When RhInBi (F-43m) is calculated with r2SCAN, the modulus of rigidity is 28.8 GPa, the Young's modulus is 78.8 GPa, the Poisson's ratio (μ) is 0.37, the crystal density is 10.4 g/cm^3, the incompressibility K is 99.3 GPa and the A_U is 0.14.

When Al2Ba4NaB8O18Cl3 (P42nm) is calculated with r2SCAN, the modulus of rigidity is 37.3 GPa, the Young's modulus is 93.3 GPa, the Poisson's ratio (μ) is 0.25, the crystal density is 3.66 g/cm^3, the incompressibility K is 62.1 GPa and the A_U is 0.89.